Formula  Space group  System  Theory  Remark  Result
SiHI₂ adsorbed on Si-terminated PtSi(011) (axes b < a < c) precovered with 6.3 Cl per nm²  -  slab area 1.58 × 10⁻¹⁴ cm² per cell  optB88-vdW//rev-vdW-DF2  the same calculation in rev-vdW-DF2 missed its lab check on clean surfaces  formation energy (against HI(g), SiH4(g) and H2(g)) -1.46 eV; change in adsorption energy from the clean surface (positive if weaker) 1.26 eV
Re  #194  F bound to a monovacancy, F coordinated by 3 Re, vacancy formation energy included, F referenced to gas-phase F₂  r²SCAN+rVV10 on rescaled r²SCAN geometries  not checked against measurements  solution energy (without zero-point energy) 1.51 eV; solution energy (with zero-point energy from r2SCAN) 1.54 eV
SiO₂(101) (α-cristobalite, single SiOH: 4.9 nm⁻²)  -  surface O atom (bonded to Si, and to Si of the adsorbate; 0.1 Å above the adsorbate-free surface's top heavy atom) beside the adsorbed product of the step O-SiH2(SiH3)* + O3 → O-SiH(SiH3)(OOOH)* (earlier: Si3H8 binds at O-H and loses SiH3 as SiH4), coverage 0.61 × 10¹⁴ cm⁻²  PBEsol ΔSCF on r²SCAN+rVV10 geometries  its lab check passed, but had no case like this; the product may have lower forms  core-level O 1s binding energy (from the vacuum level of the adsorbate-free surface, calibrated to one measured line) 537.78 eV; core-level O 1s binding-energy shift (relative to the substrate's own line) -0.16 eV
2H-MoTe₂:P (P63/mmc, [P] = 2.6×10²⁰ cm⁻³, 1% of Te sites)  -  non-SOC calculation, bulk layered phase, ordered array of charge-neutral dopants, undoped lattice constants from r2SCAN+rVV10  LAK on r²SCAN+rVV10 geometries  not checked against measurements; the valence band edge is ill-defined  calculated mean energy of the minority-spin impurity band in the gap (above the valence band edge) 0.28 eV; calculated bottom of the minority-spin impurity band in the gap (above the valence band edge) 0.27 eV; calculated top of the minority-spin impurity band in the gap (above the valence band edge) 0.29 eV; filling of the minority-spin impurity band in the gap 0.0 %; share on P of the minority-spin impurity band in the gap 15 %; share on P's neighbors of the minority-spin impurity band in the gap 20 %
amorphous-phase HfSiO₄  -  reaction Hf-O + H2S → Hf-SH + H-O of one molecule with one Hf-O bond, for one 2.09 Å Hf–O bond chosen for its low-energy transition state, attacked Hf coordinated by 6 O, leaving O by 3 Hf, Hf–O–Hf angles 97° and 151° to that bond  PBE0-D3(BJ) on r²SCAN+rVV10 geometries  a learned potential made the glass  calculated gap of the cell at Γ (before the molecule comes) 6.72 eV; calculated gap of the cell at Γ (with the molecule beside it, before it reacts) 6.64 eV
polar orthorhombic (Pca21) Hf₀.₅Zr₀.₅O₂ with Y on 12.5% of the cation sites and F on 6.25% of the anion sites  -  zero stress, one Hf₁₄Zr₁₄Y₄O₆₀F₄ SQS supercell, coherent switching path through the t-phase  r²SCAN+rVV10  the tetragonal structure is distorted  volume per cation site (at the transition state) 34.30 Å³; calculated band gap (at the transition state) 4.7 eV
Si  #227  interstitial W at the perfect screw dislocation, Burgers vector 1/2⟨110⟩, line along ⟨110⟩, core structure: glide set, reconstructed with a double period, one defect per 15.4 Å of line  DFT-r2SCAN  this method missed its lab check  binding energy to the dislocation (positive if they attract, charge 0) 0.92 eV
amorphous mixed oxide of indium, gallium and zinc in the atomic proportions 2:3:1  -  In atom (bonded to 6 O; to 5 O without the defect; 2.89 Å from the defect) at interstitial H (charge -1; as a hydroxyl; nearest metals Ga at 2.3 Å, In at 2.8 Å, In at 2.8 Å, In at 2.9 Å and Ga at 2.9 Å)  HSE06 on r²SCAN geometries  such values missed their lab check, which had only other elements; a learned potential made the glass; metals trap two of the electrons, and in HSE06 such forms are almost never as stable as charge +1; includes a lasting rearrangement of the glass  quadrupole coupling C_Q of ¹¹⁵In 294 MHz
bond scission in CH₂* yielding CH* + H* on Si-terminated HfSi(210) (axes chosen so that b < c < a)  -  -  optB88-vdW//rev-vdW-DF2  not checked against measurements  reaction energy (each species adsorbed separately) 0.25 eV
the product complex of the gas-phase ligand exchange MoH(O)2F + SiH4 → MoH2(O)2 + SiH3F  -  singlet  PW6B95-D3(BJ)//ωB97X-D3(BJ)  not checked against measurements  enthalpy at 298 K relative to the separated reactants -0.7 kJ/mol
Cu-Al compound Cu₃Al  #59  isolated 1.34 nm thick (001) slab, [100] transport at 300 K, Al/Cu termination on both sides with the cut 0.77 Å above the next Cu layer, 12 atomic layers, axes chosen so that a is shorter than b  RPBE on rescaled r²SCAN geometries  not checked against measurements  ballistic conductance per width (Fermi level shifted by -0.2 eV) 14.1 G₀/nm; ballistic conductance per width (Fermi level shifted by -0.1 eV) 14.3 G₀/nm; ballistic conductance per width (Fermi level shifted by +0.1 eV) 15.2 G₀/nm; ballistic conductance per width (Fermi level shifted by +0.2 eV) 14.7 G₀/nm
interstitial Cs in amorphous La₂O₃  -  charge state +1, averaged over cells  PBEsol on r²SCAN geometries  not checked against measurements; a learned potential made the glass; a saddle is unconfirmed; a lower path may be missing; the glass settles at the lowest site, which raises the barrier  barrier to migrate 10 Å from its lowest site 2.88 eV